{"compound": "AlGaMgS₂SeTe", "space_group": "#1", "system": "biaxial ε∥ = -0.8%, (001) plane", "method": "PET-OMat-S+D3(BJ) (machine-learned potential)", "strain energy [meV/atom]": 0.451, "average in-plane stress (tensile positive) [GPa]": -0.359}
{"compound": "SnGe5", "space_group": "Imm2", "system": "+3% biaxial strain in the (010) plane", "method": "GFN1-xTB (tight binding)", "strain energy [meV/atom]": 17.44, "average in-plane stress (tensile positive) [GPa]": 3.469}
{"compound": "Ag2Al2STeSe2", "space_group": "C2", "system": "+0.5% biaxial strain in the (001) plane", "method": "PBEsol", "strain energy [meV/atom]": 0.278, "average in-plane stress (tensile positive) [GPa]": 0.364}
{"compound": "AlGa₂NP₂", "space_group": "#156", "system": "+3% (0001) biaxial strain, out-of-plane dimension fixed", "method": "r2SCAN", "strain energy [meV/atom]": 21.60, "average in-plane stress (tensile positive) [GPa]": 6.342}
{"compound": "Ba2ZrTiO6", "space_group": "Fm-3m", "system": "+1.5% uniaxial strain along [111], other dimensions held", "method": "rigid-ion Morse (force field)", "strain energy [meV/atom]": 2.905, "longitudinal stress in uniaxial tension (+) or compression (−) [GPa]": 4.474}
{"compound": "MgZn3O4", "space_group": "P3m1", "system": "+0.75% uniaxial strain along [0001]", "method": "CHGNet 0.3.0 (machine-learned potential)", "strain energy [meV/atom]": 0.209, "longitudinal stress in uniaxial tension (+) or compression (−) [GPa]": 0.738}
{"compound": "HgZn3S3Te", "space_group": "R3m", "system": "+1.6% uniaxial strain along [1-100]", "method": "Stillinger-Weber (force field)", "strain energy [meV/atom]": 1.453, "longitudinal stress in uniaxial tension (+) or compression (−) [GPa]": 1.304}
{"compound": "tetragonal PbTiO3", "space_group": "P4mm", "system": "+1.5% biaxial strain in the (110) plane", "method": "PBEsol", "strain energy [meV/atom]": 3.155, "average in-plane stress (tensile positive) [GPa]": 2.705}
{"compound": "ordered Mg₀.₆Zn₀.₄O", "space_group": "#166", "system": "+1.6% (0001) biaxial strain, out-of-plane dimension fixed", "method": "r2SCAN", "strain energy [meV/atom]": 6.191, "average in-plane stress (tensile positive) [GPa]": 6.597}
{"compound": "Mg₅Te₆Zn", "space_group": "#162", "system": "-1% [0001] uniaxial strain", "method": "PBEsol", "strain energy [meV/atom]": 0.646, "longitudinal stress in uniaxial tension (+) or compression (−) [GPa]": -0.817}
{"compound": "CsRbCaH4", "space_group": "I4mm", "system": "+4.5% shear strain between [100] and [001]", "method": "r2SCAN", "strain energy [meV/atom]": 1.114, "τ [GPa]": 0.355}
{"compound": "ordered Ge₀.₁₂₅Si₀.₈₇₅", "space_group": "#215", "system": "+2.4% [111] uniaxial strain", "method": "PBEsol", "strain energy [meV/atom]": 6.151, "longitudinal stress in uniaxial tension (+) or compression (−) [GPa]": 4.038}